Calculated properties

* Na₂Li₂SrP₂ (space group R-3m, No. 166), (11-20) facet, film thickness 6.6 Å: HSE12s computed Eg (direct) 1.210 eV
* Zr₂WTi₂C₅ (space group R-3m, No. 166), Si on the C site (next to 6 Ti), 1/20 substitution: r²SCAN electronic DOS in a window of about ±0.4 eV centered on the Fermi energy 0.241 states/eV per atom
* TaW₄N₅ (space group P-6m2, No. 187), neutral W vacancy defect (site 1 of 2), simulation box of 40 atoms: HSE electronic DOS in a window of about ±0.4 eV centered on the Fermi energy 0.259 states/eV per atom
* MgAg₃Ga₃ (space group R-3m, No. 166), (10-11) facet, film thickness 12.6 Å: r²SCAN workfunction 4.4 eV
* SnGe₄Si (space group I-4m2, No. 119), (1 0 0) facet, film thickness: 4.1 Å, termination: H: MS1 (remark: doubtful: it includes the strain energy of another functional's geometry) surface energy referenced to the bulk and molecular H₂ 0.158 J m⁻²
* V₆Mo (space group C2/m, No. 12), (1 0 0) facet, film thickness 17.8 Å: HSE (remark: doubtful: it includes the strain energy of another functional's geometry) surface formation energy 3.0 J m⁻²
* In₄Ga₂As₅Sb (space group P2, No. 3), Zn on the In site, 1/8 substitution: HSE (remark: doubtful: it includes the strain energy of another functional's geometry) substitution energy E_sub 0.7 eV
* PtTa₂Se₆, sheet: r²SCAN-L electronic DOS in a window of about ±0.4 eV centered on the Fermi energy 0.167 states/eV per atom
* TiPtS₂Se₂ (space group Pm, No. 6): HSE computed largest energy gap near the Fermi level 1.070 eV, computed HOMO-LUMO gap 1.070 eV
* AlB₂P₂As (space group I-4m2, No. 119), (1 0 0) facet, film thickness 5.2 Å: SCAN (remark: doubtful: the cell's symmetry or starting geometry may have kept it from a lower structure) workfunction 5.3 eV
* NbNi₂Al₅ (space group I4/mmm, No. 139), (1 0 0) facet, film thickness 7.9 Å: HISS computed band gap Eg 0.0 eV
* D03-ordered Fe₃Al, Au on the Fe site (next to 8 Fe), 1/24 substitution: BEEF-vdW (remark: doubtful: it includes the strain energy of another functional's geometry) substitution energy E_sub 1.3 eV
* Ca₆MoO₈ (space group I4/mmm, No. 139), In on the Ca site, 1/12 substitution: r²SCAN (remark: doubtful: it includes the strain energy of another functional's geometry) substitution energy E_sub 4.3 eV
* ilmenite-type MgGeO₃ (space group R-3, No. 148), Pt on the Mg site, 1/8 substitution: LAK (remark: doubtful: it includes the strain energy of another functional's geometry) substitution energy E_sub 7.5 eV
* InAl₂BN₄ (space group P-42m, No. 111): DFT-LDA computed largest energy gap near the Fermi level 2.202 eV, computed HOMO-LUMO gap 2.202 eV
* MoGeSi (space group P4/nmm, No. 129): PET-OMat-S (machine-learned potential) E_f -0.3 eV per atom
* La₁₀Sn₃Sb₃ (space group P-62m, No. 189), neutral Sn vacancy defect, 32-atom cell, μi = μi(pure element): GGA-PBEsol defect formation enthalpy ΔHf 3.0 eV
* NbVO₅ (space group Pmn2₁, No. 31): r²SCAN+D3(BJ) conduction-band effective mass 1.59 m₀
* NbTeBr₃ (space group P2/c, No. 13), Se on the Te site, 1/8 substitution: rVV10 substitution energy E_sub -0.4 eV
* Ir₄Al, (100) film, t_film ≈ 9 Å, surface ∥ parent {310}_cubic, outermost Ir → Cu: GGA-PBEsol average distance from each atom to its closest neighbor 2.603 Å, separation of the outermost nuclei along the surface normal 8.038 Å, nearest-neighbour distance from a substitution site to the rest of the slab 2.535 Å
* ScSbTe (space group I4/mmm, No. 139), (1 0 0) facet, film thickness 10.3 Å: GGA-PBEsol surface formation energy 0.7 J m⁻²
* NbWS₃Se (space group P3m1, No. 156): GFN1-xTB (tight binding) (remark: doubtful: it relaxed to a cell whose proportions differ from the given one's by over 8%) electronic DOS in a window of about ±0.4 eV centered on the Fermi energy 0.540 states/eV per atom
* Ag₃BiSe₄ (space group Pmn2₁, No. 31), As on the Se site (site 1 of 3), 1/16 substitution: optB86b-vdW (remark: doubtful: it includes the strain energy of another functional's geometry) substitution energy E_sub 0.7 eV
* LiRuBi2O6 (space group R3), neutral Bi vacancy (site 1 of 2), 30-atom cell: r²SCAN (remark: not the ground state) average outward displacement of the defect's nearest neighbors 0.236 Å, maximum host-atom displacement Δr_max 0.719 Å